Computed values

At the r2SCAN+rVV10 level, amorphous titanium lead oxide (Ti₀.₇₃Pb₀.₂₇O₁.₇₃) (remark: a learned potential made the glass) shows a Born effective charge averaged over O atoms of -2.66 e, a Born effective charge averaged over Pb atoms of 3.39 e and a Born effective charge averaged over Ti atoms of 5.05 e.

At the r2SCAN+rVV10 level, amorphous Hf90Al5La5 oxynitride with 50% N (remark: a learned potential made the glass; this method failed its lab check; its conductivities tend to be low) shows a thermal conductivity at 100 K from Allen-Feldman theory of 0.405 W/(m·K), a thermal conductivity at 150 K from Allen-Feldman theory of 0.545 W/(m·K), a thermal conductivity at 200 K from Allen-Feldman theory of 0.656 W/(m·K), a thermal conductivity at 250 K from Allen-Feldman theory of 0.740 W/(m·K), a thermal conductivity at 400 K from Allen-Feldman theory of 0.879 W/(m·K) and a thermal conductivity at 500 K from Allen-Feldman theory of 0.923 W/(m·K).

According to r2SCAN with HSE06's shift, amorphous Ti-Hf-O (cation ratio Ti:Hf = 58:42) (remark: a learned potential made the glass) has a calculated optical gap E_opt from Tauc extrapolation of 4.128 eV and a RI at 633 nm of 2.308.

At the r2SCAN+rVV10 level, amorphous SiN₀.₅₃₈ (ρ = 2.403 g/cm³) (remark: a learned potential made the glass) shows a constant-volume specific heat (harmonic approximation, 100 K) of 0.230 J/(g K), a constant-volume specific heat (harmonic approximation, 150 K) of 0.397 J/(g K), a constant-volume specific heat (harmonic approximation, 200 K) of 0.534 J/(g K), a constant-volume specific heat (harmonic approximation, 250 K) of 0.641 J/(g K), a constant-volume specific heat (harmonic approximation, 300 K) of 0.724 J/(g K) and a constant-volume specific heat (harmonic approximation, 400 K) of 0.839 J/(g K).

According to r2SCAN+rVV10, amorphous zinc aluminum indium zirconium oxide (Zn₀.₃₂Al₀.₂₅In₀.₂₅Zr₀.₁₈O₁.₄₃) (remark: a learned potential made the glass) has a minimum thermal conductivity at 300 K (Cahill-Pohl model) of 1.0 W/(m·K), a Cahill-Pohl minimum thermal conductivity at high temperature of 1.1 W/(m·K), a longitudinal wave velocity of 5.46 km/s and a S-wave velocity of 2.80 km/s.

At the hybrid DFT (HSE06) level, As_Si in amorphous Si₄N₂O₅ (remark: this method missed its lab check in oxides; a learned potential made the glass; HSE06 spreads holes too much in silica) shows a spread (1σ) across sites of the vertical defect level above Ev for charge +1 to 0 of 0.41 eV and a spread (1σ) across sites of the vertical defect level above Ev for charge 0 to -1 of 0.45 eV.

According to r2SCAN+rVV10, amorphous Zr53Ta35Y12 oxide (remark: a learned potential made the glass; this method failed its lab check; its conductivities tend to be low) has a thermal conductivity at 600 K from Allen-Feldman theory of 1.01 W/(m·K).

At the r2SCAN+rVV10 level, amorphous silicon calcium oxide (Si₀.₇₂Ca₀.₂₈O₁.₇₂) (remark: a learned potential made the glass) shows a minimum thermal conductivity at 300 K (Cahill-Pohl model) of 1.0 W/(m·K), a Cahill-Pohl minimum thermal conductivity at high temperature of 1.2 W/(m·K), a longitudinal wave velocity of 5.63 km/s and a S-wave velocity of 3.18 km/s.

According to hybrid DFT (HSE06), interstitial Cu in amorphous InGaZnO4 (remark: this method missed its lab check; a learned potential made the glass; only 2 of 6 sites gave a value) has a spread (1σ) across sites of the vertical defect level above Ev for charge +2 to +3 of 0.05 eV and a spread (1σ) across sites of the vertical defect level above Ev for charge +2 to +1 of 0.02 eV.

At the DFT (r2SCAN) level, Co-Ta-Si glass (18 at.% Ta and 11 at.% Si, balance Co) (remark: a learned potential made the glass) shows a density d of 10.6 g/cc.

According to r2SCAN+rVV10, amorphous zirconium aluminum scandium oxide (Zr₀.₅₄Al₀.₂₃Sc₀.₂₃O₁.₇₇) (remark: a learned potential made the glass; this method failed its lab check; its conductivities tend to be low) has a thermal conductivity at 100 K from Allen-Feldman theory of 0.503 W/(m·K), a thermal conductivity at 150 K from Allen-Feldman theory of 0.742 W/(m·K), a thermal conductivity at 200 K from Allen-Feldman theory of 0.916 W/(m·K), a thermal conductivity at 250 K from Allen-Feldman theory of 1.04 W/(m·K), a thermal conductivity at 400 K from Allen-Feldman theory of 1.24 W/(m·K) and a thermal conductivity at 500 K from Allen-Feldman theory of 1.30 W/(m·K).

At the DFT (r2SCAN) level, amorphous ITZO (In:Sn:Zn = 35:33:32) (remark: a learned potential made the glass) shows a DC dielectric constant of 14.941.

According to r2SCAN+rVV10, amorphous Si-doped HfO₂ (18 cation % Si) (remark: a learned potential made the glass) has a constant-volume specific heat (harmonic approximation, 100 K) of 0.124 J/(g K), a constant-volume specific heat (harmonic approximation, 150 K) of 0.184 J/(g K), a constant-volume specific heat (harmonic approximation, 200 K) of 0.232 J/(g K), a constant-volume specific heat (harmonic approximation, 250 K) of 0.269 J/(g K), a constant-volume specific heat (harmonic approximation, 300 K) of 0.297 J/(g K) and a constant-volume specific heat (harmonic approximation, 400 K) of 0.334 J/(g K).

At the hybrid DFT (HSE06) level, Na_Ta in amorphous Ta₂O₅ (remark: this method missed its lab check; a learned potential made the glass) shows a spread (1σ) across sites of the vertical defect level above Ev for charge -3 to -4 of 0.26 eV.

At the r2SCAN+rVV10 level, amorphous Se-Ge-Sb-Te (25 at.% Ge, 9 at.% Sb and 5 at.% Te, balance Se) (remark: a learned potential made the glass) shows a density d of 4.52 g/cc.

According to r2SCAN+rVV10, amorphous aluminum hafnium magnesium oxide (Al₀.₅₄Hf₀.₃₂Mg₀.₁₄O₁.₅₉) (remark: a learned potential made the glass) has a volumetric mass density of 5.595 g/cc, a Young's modulus of elasticity of 142.338 GPa, a ⟨CN_cation⟩ of 5.164, an average bond length d_avg of 1.952 Å and an energy of formation of -3.366 eV per atom.

At the r2SCAN+rVV10 level, amorphous titanium barium niobium oxide (Ti₀.₅₄Ba₀.₂₄Nb₀.₂₂O₁.₈₇) (remark: a learned potential made the glass) shows a volumetric mass density of 4.486 g/cc, a Young's modulus of elasticity of 75.547 GPa, a ⟨CN_cation⟩ of 6.217, an average bond length d_avg of 2.222 Å and an energy of formation of -3.257 eV per atom.

According to r2SCAN+rVV10, amorphous Si22Ge20Te58 (remark: a learned potential made the glass) has a constant-volume specific heat (harmonic approximation, 100 K) of 0.181 J/(g K), a constant-volume specific heat (harmonic approximation, 150 K) of 0.213 J/(g K), a constant-volume specific heat (harmonic approximation, 200 K) of 0.230 J/(g K), a constant-volume specific heat (harmonic approximation, 250 K) of 0.240 J/(g K), a constant-volume specific heat (harmonic approximation, 300 K) of 0.247 J/(g K) and a constant-volume specific heat (harmonic approximation, 400 K) of 0.253 J/(g K).

At the DFT (r2SCAN) level, In_Sr in amorphous SrTiO₃ (site-averaged) (remark: the same calculation in HSE06 failed its lab check; a learned potential made the glass) shows a transition level ε(0/+) measured from the VBM of 3.02 eV, a transition level ε(-/0) measured from the VBM of 2.32 eV and a transition level ε(-/+) measured from the VBM of 2.67 eV.

At the r2SCAN+rVV10 level, amorphous Ge43Se33Te24 (remark: a learned potential made the glass) shows a volumetric mass density of 4.947 g/cc, a Young's modulus of elasticity of 24.306 GPa, a mean coordination number ⟨r⟩ of 2.850, an average bond length d_avg of 2.536 Å and an energy of formation of -0.069 eV per atom.

According to DFT (r2SCAN), Co-B-Ga glass (10 at.% B and 5 at.% Ga, balance Co) (remark: a learned potential made the glass; some cells are partly ordered) has a constant-volume specific heat (harmonic approximation, 500 K) of 0.437 J/(g K) and a constant-volume specific heat (harmonic approximation, 600 K) of 0.443 J/(g K).

At the hybrid DFT (HSE06) level, interstitial Cu in amorphous SnO2 (mean over sites) (remark: this method missed its lab check; a learned potential made the glass) shows a vertical CTL (+3 → +2) vs. VBM of 1.70 eV, an unrelaxed charge transition level, energy below E_CBM, +3 → +2 in the +3 geometry of 0.60 eV, a vertical CTL (+1 → +2) vs. VBM of 0.82 eV and an unrelaxed charge transition level, energy below E_CBM, +1 → +2 in the +1 geometry of 1.48 eV.

According to r2SCAN+rVV10, amorphous Zn63Ga22Si15 oxide (remark: a learned potential made the glass; this method failed its lab check; its conductivities tend to be low) has a thermal conductivity at 600 K from Allen-Feldman theory of 0.788 W/(m·K).

According to r2SCAN+rVV10, amorphous C:H (17 at.% H, ρ = 1.867 g/cm³) (remark: a learned potential made the glass) has a Young's modulus of elasticity of 158.744 GPa, a mean coordination number ⟨r⟩ of 3.117, an average bond length d_avg of 1.440 Å, an energy of formation of 0.409 eV per atom and a pressure (p) of -0.069 GPa.